First-principles data

When Li₃SbO₄ (P2/c) (at 300 K) is calculated with r²SCAN, the third-order force as a percentage of the second-order force for classical thermal displacements is 15, the 4ph percentage of the scattering rate of heat-carrying modes is 9 and the percentage of κ_lat carried by phonon coherences is 11. When Ba₂Mn₂Bi₂O (P6₃/mmc) (at 600 K) is calculated with r2SCAN+rVV10, the third-order force as a percentage of the second-order force for classical thermal displacements is 30, the 4ph percentage of the scattering rate of heat-carrying modes is 18 and the percentage of κ_lat carried by phonon coherences is 8. We ran r²SCAN on mullite-type Bi₂Al₄O₉ (at 300 K) and found that its third-order force as a percentage of the second-order force for classical thermal displacements is 13, its 4ph percentage of the scattering rate of heat-carrying modes is 5 and its percentage of κ_lat carried by phonon coherences is 6. We ran r²SCAN on MnAlSi (Pnma) (at 300 K) and found that its third-order force as a percentage of the second-order force for classical thermal displacements is 11, its 4ph percentage of the scattering rate of heat-carrying modes is 5 and its percentage of κ_lat carried by phonon coherences is 2. We ran r²SCAN on Al2SiSe (I-42d) (at 600 K) and found that its third-order force as a percentage of the second-order force for classical thermal displacements is 25, its 4ph percentage of the scattering rate of heat-carrying modes is 15 and its percentage of κ_lat carried by phonon coherences is 2. When alpha-Cu3V2O8 (P-1) (at 600 K) is calculated with r²SCAN, the third-order force as a percentage of the second-order force for classical thermal displacements is 24, the 4ph percentage of the scattering rate of heat-carrying modes is 29 and the percentage of κ_lat carried by phonon coherences is 28. When TiSnGeO₆ (P-31c) (at 300 K) is calculated with r²SCAN, the third-order force as a percentage of the second-order force for classical thermal displacements is 13, the 4ph percentage of the scattering rate of heat-carrying modes is 3 and the percentage of κ_lat carried by phonon coherences is 4. We ran r²SCAN on Mg₃CdS₄ (P-43m) (at 300 K) and found that its third-order force as a percentage of the second-order force for classical thermal displacements is 21, its 4ph percentage of the scattering rate of heat-carrying modes is 11 and its percentage of κ_lat carried by phonon coherences is 2.